Simulation summary

bare α-Al2O3(1-102), surface Al atom (bonded to 5 O, and to Cl of the adsorbate; 0.3 Å below the adsorbate-free surface's top heavy atom) beside intact adsorbed HfCl4, coverage 0.82 per nm² | r2SCAN ΔSCF on r2SCAN+rVV10 geometries (remark: its lab check passed, but had no case like this; its calibration, in a metal, may not carry over) | EB(Al 2p3/2) (adsorbate-free surface E_vac = 0, calibrated to one experimental line) 79.64 eV
bare Al(111), surface Al atom (bonded to 9 Al, and to Pt of the adsorbate; 0.2 Å above the adsorbate-free surface's top heavy atom) beside reacted Pt(MeCp)Me3 (split into C3H9Pt (on Al) and C6H7 (on Al)), coverage 0.91 per nm² | r2SCAN ΔSCF on r2SCAN+rVV10 geometries (remark: its lab check passed, but had no case like this; other products may be lower) | EB(Al 2p3/2) (EF = 0, calibrated to one experimental line) 73.11 eV | Al 2p3/2 core-level shift with respect to the substrate line 0.45 eV | initial-state component of the Al 2p3/2 binding energy shift with respect to the substrate line 0.46 eV | final-state (screening) contribution to the Al 2p3/2 binding energy shift from the substrate line -0.01 eV
AlN(0001) surface with three F atoms per four surface Al atoms, surface Al atom (bonded to 3 N, and to C of the adsorbate; 1.8 Å below the adsorbate-free surface's top heavy atom; one of 2 alike) beside intact adsorbed SiMe3Cl, coverage 1.00 per nm² | r2SCAN ΔSCF on r2SCAN+rVV10 geometries (remark: its lab check passed, but had no case like this; the slab has an unscreened polarization field; the slab's own field lowers the top's lines by roughly 0.55 eV against the substrate's; its calibration, in a metal, may not carry over; at best metastable, as a reacted form is lower; a bond of the surface opens) | EB(Al 2p3/2) (adsorbate-free surface E_vac = 0, calibrated to one experimental line) 80.73 eV